Calculated properties

The nearest metal to an H on metal at an O vacancy holding two H (charge 0) in a-GaZnO (Ga:Zn = 2:1) was studied in HSE06 ΔSCF on r²SCAN geometries (remark: not checked against measurements; a learned potential made the glass), where its Ga 2p XPS binding-energy shift from the element's average in the defect-free film (mean over 15 Ga-occupied sites) equals -0.11 eV, its minimum Ga 2p core-level binding-energy shift over 15 Ga sites (relative to the Ga mean in the defect-free film) equals -0.76 eV, its Ga 2p core-level binding energy shift relative to the Ga average in the defect-free film (maximum over 15 sites where the atom is Ga) equals 0.45 eV and its 1σ spread of the Ga 2p core-level binding-energy shift over 15 sites where that atom is Ga equals 0.35 eV. A Ga atom (with a share of the trapped electrons; neighbours O at 1.92, 1.93, 2.11 and 2.11 Å; nearest metal Ga at 2.48 Å; 2.54 Å from the defect) at an O vacancy holding one H (charge -1; as H on metal; the missing O was bonded to 1 In and 3 Ga; nearest metals Ga at 1.8 Å, Ga at 2.0 Å, In at 2.5 Å, Ga at 2.5 Å and Ga at 3.1 Å) in amorphous mixed oxide of indium, gallium and zinc in the atomic proportions 1:4:1 was studied in r²SCAN ΔSCF (remark: not checked against measurements; a learned potential made the glass; metals trap two of the electrons, and in HSE06 such forms are almost never as stable as charge +1; without the cell's charged background, about 0.2 eV higher per unit of positive charge), where its ΔBE(Ga 2p) relative to the Ga mean in the defect-free film equals -0.67 eV. Within PBEsol ΔSCF on HSE06 geometries, a Ga atom (bonded to 1 O at 1.84 Å, 1 F at 1.87 Å and 2 As at 2.45 to 2.54 Å; bonded to the added F; 0.6 Å into the In0.5Ga0.5As from the interface) at a Ga dangling bond (backed by two As and one O) with added F (charge 0; at the interface) in a stack of Al2O3 on cation-terminated In0.5Ga0.5As(001) (remark: atoms' shifts narrowly missed their lab check; one small model of the interface; the alloy is an ordered stand-in) is found to have a Ga 2p binding energy shift referenced to the average in the interior of defect-free In₀.₅Ga₀.₅As of -0.03 eV, an initial-state contribution to the Ga 2p core-level shift relative to the mean line position inside defect-free In₀.₅Ga₀.₅As of -0.72 eV and a final-state contribution to the Ga 2p binding-energy shift relative to the mean line inside defect-free In₀.₅Ga₀.₅As of 0.69 eV. A Ga atom (bonded to 1 F at 1.76 Å and 3 N at 1.91 to 1.94 Å; bonded to the added F; 0.9 Å into the GaN from the interface at the Ga face (0001) of GaN) at a Ga dangling bond (backed by three N) with added F (charge 0; at the interface at the Ga face (0001) of GaN) in a stack of SiO2 on the polar faces of GaN was studied in HSE06 ΔSCF (remark: atoms' shifts narrowly missed their lab check; one small model of the interface), where its Ga 2p CLS vs. the same atom with the defect absent equals 0.34 eV. Within LAK ΔSCF on r²SCAN geometries, a Ga atom (with a share of the trapped electrons; neighbours O at 1.85, 1.93 and 2.02 Å; nearest metal Ga at 2.47 Å; 1.75 Å from the defect) at an O vacancy holding one H (charge -1; as H on metal; the missing O was bonded to 2 Ga; nearest metals Ga at 1.4 Å, Ga at 1.7 Å, Ga at 2.6 Å, In at 2.9 Å and In at 3.5 Å) in a-InGaO (In:Ga = 1:2) (remark: not checked against measurements; a learned potential made the glass; metals trap two of the electrons, and in HSE06 such forms are almost never as stable as charge +1; without the cell's charged background, about 0.2 eV higher per unit of positive charge) is found to have a ΔBE(Ga 2p) relative to the Ga mean in the defect-free film of -0.54 eV. The nearest metal to an H on metal at interstitial H (charge -1) in amorphous mixed oxide of indium, gallium and zinc in the atomic proportions 2:1:3 was studied in LAK ΔSCF on r²SCAN geometries (remark: not checked against measurements; a learned potential made the glass; without the cell's charged background, about 0.2 eV higher per unit of positive charge; some sites include a lasting rearrangement of the glass; most sites probably have a lower form), where its Ga 2p XPS binding-energy shift from the element's average in the defect-free film (mean over 5 Ga-occupied sites) equals -0.19 eV, its minimum Ga 2p core-level binding-energy shift over 5 Ga sites (relative to the Ga mean in the defect-free film) equals -0.41 eV, its Ga 2p core-level binding energy shift relative to the Ga average in the defect-free film (maximum over 5 sites where the atom is Ga) equals 0.25 eV, its In 3d XPS binding-energy shift from the element's average in the defect-free film (mean over 6 In-occupied sites) equals -0.16 eV, its minimum In 3d core-level binding-energy shift over 6 In sites (relative to the In mean in the defect-free film) equals -0.35 eV and its In 3d core-level binding energy shift relative to the In average in the defect-free film (maximum over 6 sites where the atom is In) equals 0.00 eV. Within PBEsol ΔSCF on r²SCAN geometries, Ga-site In in 3C-GaP (charge 0, atom: Ga with 4 P at 2.35 to 2.36 Å, 3.9 Å from the defect) (remark: such values missed their lab check, which had only other elements; one k-point can split like atoms by about 0.3 eV) is found to have a Ga 2p core-level shift relative to the perfect crystal of 0.00 eV. Within r²SCAN ΔSCF, the B–Ga complex (B_Mg–Ga_Mg) in B1 MgO (charge +2, atom: Ga with 6 O at 1.98 to 2.10 Å, part of the defect) (remark: such values missed their lab check, which had only other elements) is found to have a Ga 2p core-level shift with respect to Ga_Mg in the +1 charge state of 0.05 eV, an initial-state contribution to the Ga 2p core-level shift relative to substitutional Ga on the Mg site in charge state +1 of 0.03 eV and a final-state component of the Ga 2p CLS (vs. Ga_Mg with q = +1) of 0.02 eV. Within LAK ΔSCF on r²SCAN geometries, a Ga atom (neighbours O at 1.89, 1.89, 1.91 and 1.99 Å; H at 1.86 Å; nearest metal In at 3.10 Å; 1.86 Å from the defect) at an O vacancy holding two H (charge +2; as one H on metal and a hydroxyl; the missing O was bonded to 3 In and 1 Ga; nearest metals Ga at 2.0 Å, In at 2.1 Å, In at 2.2 Å, In at 2.4 Å and In at 3.6 Å) in amorphous In-Ga oxide (In:Ga = 3:1) (remark: not checked against measurements; a learned potential made the glass; without the cell's charged background, about 0.2 eV higher per unit of positive charge) is found to have a ΔBE(Ga 2p) relative to the Ga mean in the defect-free film of 0.30 eV. A Ga atom (neighbours O at 1.84, 1.85 and 1.88 Å; H at 1.52 Å; nearest metal In at 2.94 Å; 1.52 Å from the defect) at an O vacancy with one H 3.7 Å away (charge -1; as H on metal; the missing O was bonded to 2 Ga and 1 Zn; the metals nearest to the vacant site are Zn at 1.4 Å, In at 1.9 Å, Zn at 2.3 Å, Ga at 3.0 Å and Zn at 3.3 Å) in amorphous mixed oxide of indium, gallium and zinc in the atomic proportions 1:1:2 was studied in r²SCAN ΔSCF (remark: not checked against measurements; a learned potential made the glass; metals trap two of the electrons, and in HSE06 such forms are almost never as stable as charge +1; without the cell's charged background, about 0.2 eV higher per unit of positive charge), where its ΔBE(Ga 2p) relative to the Ga mean in the defect-free film equals 0.11 eV. A Ga atom (bonded to 5 O at 1.87 to 2.07 Å; bonded to the added O; 2.9 Å into the amorphous InGaZnO4 from the interface) at interstitial O (charge -2; 4.4 Å into the amorphous InGaZnO4 from the interface) in a stack of amorphous InGaZnO₄ capped with amorphous SiO₂ was studied in HSE06 ΔSCF (remark: atoms' shifts narrowly missed their lab check; one small model of the interface; atoms move off their sites), where its Ga 2p CLS vs. the same atom with the defect absent equals -0.94 eV. A Ga atom (neighbours O at 1.81, 1.82, 1.85 and 1.88 Å; nearest metal Ga at 2.93 Å) in amorphous mixed oxide of indium, gallium and zinc in the atomic proportions 3:2:1 (quenched structure 4, no defects) was studied in HSE06 ΔSCF on r²SCAN geometries (remark: not checked against measurements; a learned potential made the glass), where its ΔBE(Ga 2p) relative to the Ga mean in the defect-free film equals -0.04 eV. Within HSE06 ΔSCF on r²SCAN geometries, a Ga atom (neighbours O at 1.80, 1.80, 1.87 and 1.88 Å; nearest metal Zn at 2.73 Å; 3.31 Å from the defect) at interstitial H (charge +1; as a hydroxyl; nearest metals Zn at 2.4 Å, Zn at 2.4 Å, Zn at 2.6 Å, Ga at 2.7 Å and Zn at 2.7 Å) in a-GaZnO (Ga:Zn = 1:1) (remark: not checked against measurements; a learned potential made the glass; includes a lasting rearrangement of the glass; without the cell's charged background, about 0.2 eV higher per unit of positive charge) is found to have a ΔBE(Ga 2p) relative to the Ga mean in the defect-free film of -0.42 eV. Within HSE06 ΔSCF on r²SCAN geometries, a Ga atom (neighbours O at 1.80, 1.87, 1.87 and 1.88 Å; nearest metal Ga at 3.15 Å; 2.41 Å from the defect) at interstitial H (charge +1; as a hydroxyl; nearest metals Zn at 2.3 Å, Zn at 2.4 Å, Ga at 2.4 Å, Ga at 2.5 Å and In at 3.0 Å) in amorphous In-Ga-Zn oxide (In:Ga:Zn = 2:3:1) (remark: not checked against measurements; a learned potential made the glass; without the cell's charged background, about 0.2 eV higher per unit of positive charge) is found to have a ΔBE(Ga 2p) relative to the Ga mean in the defect-free film of 0.43 eV. The nearest metal to an H on metal at interstitial H (charge -1) in a-InGaO (In:Ga = 1:5) was studied in LAK ΔSCF on r²SCAN geometries (remark: not checked against measurements; a learned potential made the glass; without the cell's charged background, about 0.2 eV higher per unit of positive charge; some sites include a lasting rearrangement of the glass; most sites probably have a lower form), where its Ga 2p XPS binding-energy shift from the element's average in the defect-free film (mean over 29 Ga-occupied sites) equals -0.30 eV, its minimum Ga 2p core-level binding-energy shift over 29 Ga sites (relative to the Ga mean in the defect-free film) equals -0.65 eV, its Ga 2p core-level binding energy shift relative to the Ga average in the defect-free film (maximum over 29 sites where the atom is Ga) equals 0.24 eV, its site-averaged gallium 2p core-electron binding energy shift (ΔCEBE) for the 14 sites bonded to 3 oxygen and 1 hydrogen atoms, relative to the gallium mean in the defect-free film equals -0.26 eV, its site-averaged gallium 2p core-electron binding energy shift (ΔCEBE) for the 11 sites bonded to 4 oxygen and 1 hydrogen atoms, relative to the gallium mean in the defect-free film equals -0.35 eV and its site-averaged gallium 2p core-electron binding energy shift (ΔCEBE) for the 4 sites bonded to 5 oxygen and 1 hydrogen atoms, relative to the gallium mean in the defect-free film equals -0.32 eV. A Ga atom (bonded to 3 O at 1.77 to 1.86 Å and 1 N at 2.10 Å; bonded to the added N; 4.2 Å into the amorphous InGaZnO4 from the interface) at an O vacancy with added N (charge +5; 3.5 Å into the amorphous InGaZnO4 from the interface) in a stack of amorphous InGaZnO₄ capped with amorphous Al₂O₃ was studied in PBEsol ΔSCF on HSE06 geometries (remark: atoms' shifts narrowly missed their lab check; one small model of the interface; includes a wider rearrangement of the stack; an unsure alignment; atoms move off their sites; the defect has rebonded away from its first site; a final state kept from drawing electrons into an empty level), where its Ga 2p XPS peak shift toward higher binding energy from the average position inside the amorphous InGaZnO₄ before the defect is introduced equals 1.07 eV, its Ga 2p binding energy shift due to initial-state effects, relative to the line averaged over the interior of the amorphous InGaZnO₄ before the defect is introduced equals 1.24 eV and its core-hole relaxation contribution to the Ga 2p chemical shift vs. the defect-free a-InGaZnO₄ interior average equals -0.17 eV.